DFT results

DD-RSH-CAM run on Hf2 S2 Se4 Zr1 (C2/m, monoclinic), -3% biaxial strain in the (001) plane finished: calculated band-gap energy = 0.96 eV
r2SCAN meta-GGA run on Ba2 O8 Re2 Sr1 (R-3m, rhombohedral) (remark: not the ground state; doubtful: two programs disagree under PBEsol) finished: highest spin moment of any atom = 0.882 Bohr magnetons
DFT (PBEsol) run on F4 Se3 Te1 Y4 (Cm, monoclinic) finished: calculated band-gap energy = 0.97 eV
AM05 run on L12 Mn3Ge (Pm-3m, cubic) (remark: doubtful: it includes the strain energy of another functional's geometry) finished: formation energy per atom = 0.11 eV/atom
r2SCAN meta-GGA run on Au2 Rh1 Sc1 (P4/mmm, tetragonal) finished: DOS within ~0.2 eV of EF = 0.162 states/eV per atom, free-carrier plasma energy averaged over all directions = 3.018 eV, basal-plane Drude plasma energy ħω_p = 3.195 eV, Drude plasma energy ħω_p along the c axis = 2.629 eV, directionally averaged resistivity–mean free path product = 34.42 10⁻¹⁶ Ω m², basal-plane ρλ = 29.27 10⁻¹⁶ Ω m²
SG4 run on InGaSSe (P63mc) (remark: doubtful: it includes the strain energy of another functional's geometry) finished: formation energy per atom = -0.47 eV/atom
DFT (PBEsol) run on Al2 Hf1 Ti1 (P4/mmm, tetragonal) finished: elastic stiffness coefficient c13 = 88.85 GPa, elastic stiffness coefficient c33 = 171.6 GPa, elastic stiffness coefficient c44 = 112.0 GPa, free-carrier plasma energy averaged over all directions = 5.055 eV, basal-plane Drude plasma energy ħω_p = 5.212 eV, Drude plasma energy ħω_p along the c axis = 4.726 eV
DFT (PBEsol) run on Mg5 Y1 (Cmmm, orthorhombic), +2.4% shear strain between [001] and [100] finished: lowest optical-branch frequency at the BZ center (negative for an imaginary mode) = 138.9 cm-1
DFT (PBEsol) run on Ag1 Mo1 Ru5 W1 (Amm2, orthorhombic) (remark: without LO-TO splitting) finished: maximum zone-center phonon frequency (no LO-TO splitting) = 251 cm-1
PBEsol+D3 run on Mg2CdHgTe4 (I-4) finished: electron band mass = 0.11 m₀
SevenNet-0 (machine-learned potential) run on Ag2 Co1 O4 Si1 (I-42m, tetragonal) finished: compression modulus = 105 GPa
DFT (PBEsol) run on ScNbO4 (C2/c) (remark: doubtful) finished: reciprocal of the direction-averaged inverse hole effective mass = 2.259 m₀
r2SCAN meta-GGA run on Al1 Ba2 In1 O5 (Imma, orthorhombic) finished: electron band mass = 0.31 m₀
PET-MAD-S 1.6 (machine-learned potential) run on Cu3 Hf1 Se4 (P-43m, cubic) finished: VRH Poisson's ratio = 0.260, longitudinal wave velocity of the polycrystalline aggregate = 2.884 km s⁻¹, speed of sound (shear waves, polycrystal) = 1.642 km s⁻¹, Debye temperature derived from elastic moduli = 191.1 K
HSE06 hybrid DFT run on strontium pyroantimonate weberite, -2.4% biaxial strain in the (001) plane finished: calculated band-gap energy = 3.57 eV; vs lab value: unstrained Sr2Sb2O7 (Imma): band gap 3.86 eV
r2SCAN meta-GGA run on Ag1 Cd1 K1 S1 Se1 (P-1, triclinic) finished: volume per atom = 27.7 Å³ per atom